First-principles data

We ran HSE06 + SOC on SrPt4P6 (C2/c) and found that its undoped Seebeck coefficient (600 K) is -178 μV/K and its undoped Seebeck coefficient (900 K) is -143 μV/K. We ran HSE06 + SOC on electrons in LiZnSb (F-43m) and found that its Seebeck coefficient at 300 K (doping 1e+18 per cm³) is -461 μV/K, its Seebeck coefficient at 300 K (doping 1e+19 per cm³) is -268 μV/K, its Seebeck coefficient at 300 K (doping 1e+20 per cm³) is -115 μV/K and its Seebeck coefficient at 300 K (doping 1e+21 per cm³) is -64 μV/K. When Sm2Sn2O7 (Fd-3m) (at T = 300 K) is calculated with r2SCAN, the lattice thermal conductivity is 5.0 W/(m K), the isotopically pure lattice thermal conductivity is 5.1 W/(m K), the lattice thermal conductivity in 100 nm grains is 2.8 W/(m K), the lattice thermal diffusivity is 2.1 mm²/s, the isochoric heat capacity is 2.45 MJ/(m³ K) and the heat capacity weighted anharmonic linewidth percent of frequency is 3.0. When holes in AgPt2Se3 (P-3m1) is calculated with r²SCAN + SOC (remark: The undoped crystal's own electrons and holes change the coefficient by 10 μV/K or more up to 10¹⁹ per cm³ at 300 K, up to 10²⁰ at 600 K and up to 10²¹ at 900 K, and the second set's often at heavier doping and lower temperature too. Those values, of which some even have their sign reversed, hang on the gap, and on giving electrons and holes the same relaxation time. r2SCAN usually makes a gap too narrow. HSE06 gives these bands a gap of 0.55 eV), the highest power factor over relaxation time (300 K) is 31 ×10¹⁰ W/(m K² s), the highest power factor over relaxation time (600 K) is 41 ×10¹⁰ W/(m K² s) and the highest power factor over relaxation time (900 K) is 33 ×10¹⁰ W/(m K² s). When Y2GaSbO7 (Imma) (at 300 K) is calculated with r2SCAN, the cubic forces at classical thermal displacements percent of harmonic is 14, the four phonon percent of heat carrying phonons scattering is 12 and the tunnelling percent of conductivity is 20. When ordered Cd0.5Zn0.5Se (R3m) (at T = 300 K) is calculated with r²SCAN+rVV10, the cubic forces at classical thermal displacements percent of harmonic is 23, the four phonon percent of heat carrying phonons scattering is 22 and the tunnelling percent of conductivity is 1. We ran r²SCAN+rVV10 on InAl4Sb5 (Imm2) (at 300 K) and found that its lattice thermal conductivity (a) is 24 W/(m K), its lattice thermal conductivity (b) is 16 W/(m K) and its lattice thermal conductivity (c) is 18 W/(m K). We ran r²SCAN and HSE06 on Ca3Cu2O4F2 (I4/mmm) (remark: has imaginary modes) and found that its electronic permittivity is 3.78, its refractive index is 1.94, its birefringence is 0.301, its reflectance below the gap is 0.103, its electronic polarisability is 15.5 Å³ per formula unit and its highest polar longitudinal frequency is 732 cm-1. When BaCaSn (Pnma) is calculated with r2SCAN, the highest polar longitudinal frequency is 178 cm-1. When Ba6Y2W3O18 (R-3m) is calculated with r2SCAN, the mean phonon frequency (Ba) is 96 cm-1, the mean phonon frequency (Y) is 212 cm-1, the mean phonon frequency (W) is 192 cm-1 and the mean phonon frequency (O) is 395 cm-1. When KNd2NbO6 (C2/m) (at T = 600 K) is calculated with r2SCAN, the frequency below which heat is carried in 100 nm grains (50%) is 60 cm-1 and the frequency below which heat is carried in 100 nm grains (90%) is 320 cm-1. When electrons in AgIn2AsS2 (I-4m2) is calculated with r²SCAN + SOC (remark: The undoped crystal's own electrons and holes change the coefficient by 10 μV/K or more up to 10¹⁸ per cm³ at 600 K and up to 10¹⁹ at 900 K, and the second set's often at heavier doping and lower temperature too. Those values hang on the gap, and on giving electrons and holes the same relaxation time. r2SCAN usually makes a gap too narrow. HSE06 gives these bands a gap of 0.77 eV), the highest power factor over relaxation time (300 K) is 0.92 ×10¹⁰ W/(m K² s), the highest power factor over relaxation time (600 K) is 2.7 ×10¹⁰ W/(m K² s) and the highest power factor over relaxation time (900 K) is 5.3 ×10¹⁰ W/(m K² s).